First-principles data

According to r²SCAN, Cu2HgSiSe2S2 in C2 (remark: signs depend on the cell's orientation) has a piezoelectric modulus d$_{14}$ of 2.1 pC/N, a piezoelectric modulus d$_{16}$ of 5.1 pC/N, a piezoelectric modulus d$_{21}$ of 5.0 pC/N, a piezoelectric modulus d$_{22}$ of 0.8 pC/N, a piezoelectric modulus d$_{23}$ of -4.8 pC/N and a piezoelectric modulus d$_{25}$ of -8.1 pC/N. At the r²SCAN level, WO3 in P212121 (remark: signs depend on the cell's orientation) shows a piezoelectric modulus d$_{14}$ of 5.7 pC/N, a piezoelectric modulus d$_{25}$ of -3.2 pC/N and a piezoelectric modulus d$_{36}$ of 1.5 pC/N. At the r²SCAN and PBEsol+U level, FeS$_4$Zr$_2$ in Cm (remark: signs depend on the cell's orientation) shows a piezoelectric modulus d$_{11}$ of 4.2 pC/N, a piezoelectric modulus d$_{12}$ of -0.6 pC/N, a piezoelectric modulus d$_{13}$ of -2.7 pC/N, a piezoelectric modulus d$_{15}$ of 2.5 pC/N, a piezoelectric modulus d$_{24}$ of 3.3 pC/N and a piezoelectric modulus d$_{26}$ of -0.2 pC/N. At the r²SCAN level, hexagonal gallium(III) sulfide (remark: signs depend on the cell's orientation) shows a piezoelectric modulus d$_{14}$ of 1.7 pC/N, a piezoelectric modulus d$_{15}$ of 3.4 pC/N, a piezoelectric modulus d$_{31}$ of -2.0 pC/N and a piezoelectric modulus d$_{33}$ of 1.3 pC/N. According to r²SCAN, Mg$_2$MoN$_4$Sr in Pmn2$_1$ (remark: signs depend on the cell's orientation) has a piezoelectric modulus d$_{15}$ of 1.2 pC/N, a piezoelectric modulus d$_{24}$ of 17.3 pC/N, a piezoelectric modulus d$_{31}$ of 6.0 pC/N, a piezoelectric modulus d$_{32}$ of -0.7 pC/N and a piezoelectric modulus d$_{33}$ of -7.3 pC/N. According to r²SCAN+U and HSE06, BaYCuCoO5 in P4mm (remark: signs depend on the cell's orientation) has a piezoelectric modulus d$_{15}$ of 2.9 pC/N, a piezoelectric modulus d$_{31}$ of -2.1 pC/N and a piezoelectric modulus d$_{33}$ of 18.0 pC/N. At the r²SCAN level, N$_3$PSi in Cc (remark: signs depend on the cell's orientation) shows a piezoelectric modulus d$_{31}$ of 0.2 pC/N, a piezoelectric modulus d$_{32}$ of -1.1 pC/N, a piezoelectric modulus d$_{33}$ of -0.1 pC/N and a piezoelectric modulus d$_{35}$ of 0.2 pC/N. According to r²SCAN+rVV10 and r²SCAN, MgZnTeSe in R3m (remark: signs depend on the cell's orientation) has a piezoelectric modulus d$_{15}$ of 1.6 pC/N, a piezoelectric modulus d$_{22}$ of 1.5 pC/N, a piezoelectric modulus d$_{31}$ of 1.4 pC/N and a piezoelectric modulus d$_{33}$ of -3.0 pC/N. At the r²SCAN+rVV10 and r²SCAN level, CuGaSeTe in I2$_1$2$_1$2$_1$ (remark: signs depend on the cell's orientation) shows a piezoelectric modulus d$_{14}$ of -1.2 pC/N, a piezoelectric modulus d$_{25}$ of -1.9 pC/N and a piezoelectric modulus d$_{36}$ of -1.9 pC/N. At the r²SCAN+rVV10 and r²SCAN level, As$_2$P in Cm (remark: signs depend on the cell's orientation) shows a piezoelectric modulus d$_{11}$ of -2.8 pC/N, a piezoelectric modulus d$_{12}$ of 0.3 pC/N, a piezoelectric modulus d$_{13}$ of 0.1 pC/N, a piezoelectric modulus d$_{15}$ of 4.0 pC/N, a piezoelectric modulus d$_{24}$ of 0.7 pC/N and a piezoelectric modulus d$_{26}$ of -4.1 pC/N. At the r²SCAN and HSE06 level, Li$_2$MnS$_4$Sn in Pc (remark: signs depend on the cell's orientation) shows a piezoelectric modulus d$_{31}$ of -0.4 pC/N, a piezoelectric modulus d$_{32}$ of 0.4 pC/N, a piezoelectric modulus d$_{33}$ of -0.1 pC/N and a piezoelectric modulus d$_{35}$ of 7.2 pC/N. According to r²SCAN+U and HSE06, AlCrSbO6 in P42nm (remark: signs depend on the cell's orientation) has a piezoelectric modulus d$_{15}$ of 0.8 pC/N, a piezoelectric modulus d$_{31}$ of -0.1 pC/N and a piezoelectric modulus d$_{33}$ of 0.3 pC/N. At the r²SCAN level, BO$_9$WY$_3$ in P6$_3$ (remark: signs depend on the cell's orientation) shows a piezoelectric modulus d$_{14}$ of -4.9 pC/N, a piezoelectric modulus d$_{15}$ of 11.0 pC/N, a piezoelectric modulus d$_{31}$ of 0.4 pC/N and a piezoelectric modulus d$_{33}$ of 1.3 pC/N. At the r²SCAN+rVV10 and r²SCAN level, In$_2$S$_3$SeZn in P1 (remark: signs depend on the cell's orientation) shows a piezoelectric modulus d$_{21}$ of 0.0 pC/N, a piezoelectric modulus d$_{22}$ of -0.4 pC/N, a piezoelectric modulus d$_{23}$ of 0.5 pC/N, a piezoelectric modulus d$_{24}$ of 3.1 pC/N, a piezoelectric modulus d$_{25}$ of 7.9 pC/N and a piezoelectric modulus d$_{26}$ of -0.3 pC/N. At the r²SCAN level, tetragonal holmium pyrogermanate (remark: signs depend on the cell's orientation) shows a piezoelectric modulus d$_{14}$ of -1.9 pC/N. According to r²SCAN, GaIrMgTi in F$\bar{4}$3m (remark: signs depend on the cell's orientation) has a piezoelectric modulus d$_{14}$ of -5.1 pC/N. At the r²SCAN level, MoO$_7$SeZn$_2$ in P2$_1$ (remark: signs depend on the cell's orientation) shows a piezoelectric modulus d$_{34}$ of -2.5 pC/N and a piezoelectric modulus d$_{36}$ of 5.2 pC/N. According to r²SCAN, RbMgBO3 in P213 (remark: signs depend on the cell's orientation) has a piezoelectric modulus d$_{14}$ of -0.4 pC/N. According to r²SCAN+rVV10 and r²SCAN, Se$_2$SrTe in Pmn2$_1$ (remark: signs depend on the cell's orientation) has a piezoelectric modulus d$_{15}$ of -21.7 pC/N, a piezoelectric modulus d$_{24}$ of 11.7 pC/N, a piezoelectric modulus d$_{31}$ of -34.0 pC/N, a piezoelectric modulus d$_{32}$ of 0.6 pC/N and a piezoelectric modulus d$_{33}$ of 12.0 pC/N. At the r²SCAN+U and HSE06 level, Mg$_2$NbO$_6$V in R3 (remark: signs depend on the cell's orientation) shows a piezoelectric modulus d$_{11}$ of 2.9 pC/N, a piezoelectric modulus d$_{14}$ of 3.8 pC/N, a piezoelectric modulus d$_{15}$ of -4.8 pC/N, a piezoelectric modulus d$_{22}$ of 0.9 pC/N, a piezoelectric modulus d$_{31}$ of -1.1 pC/N and a piezoelectric modulus d$_{33}$ of 3.9 pC/N. At the r²SCAN level, molybdenum(VI) oxide in P6$_3$ (remark: signs depend on the cell's orientation) shows a piezoelectric modulus d$_{14}$ of 24.5 pC/N, a piezoelectric modulus d$_{15}$ of -61.3 pC/N, a piezoelectric modulus d$_{31}$ of -2.3 pC/N and a piezoelectric modulus d$_{33}$ of -8.4 pC/N. According to r²SCAN+rVV10 and PBEsol+U, MgMnTe$_2$ in P$\bar{4}$m2 (remark: signs depend on the cell's orientation) has a piezoelectric modulus d$_{15}$ of -6.5 pC/N and a piezoelectric modulus d$_{31}$ of -2.3 pC/N. According to r²SCAN, scandium zirconate in P1 (remark: signs depend on the cell's orientation) has a piezoelectric modulus d$_{31}$ of -0.1 pC/N, a piezoelectric modulus d$_{32}$ of 0.1 pC/N, a piezoelectric modulus d$_{33}$ of 0.3 pC/N, a piezoelectric modulus d$_{34}$ of -0.1 pC/N, a piezoelectric modulus d$_{35}$ of -0.4 pC/N and a piezoelectric modulus d$_{36}$ of 0.1 pC/N. According to r²SCAN+U and HSE06, CoO$_6$RhSr in P1 (remark: signs depend on the cell's orientation) has a piezoelectric modulus d$_{11}$ of 2.5 pC/N, a piezoelectric modulus d$_{12}$ of -2.2 pC/N, a piezoelectric modulus d$_{13}$ of -1.4 pC/N, a piezoelectric modulus d$_{14}$ of -5.0 pC/N, a piezoelectric modulus d$_{15}$ of -2.7 pC/N and a piezoelectric modulus d$_{16}$ of 0.8 pC/N.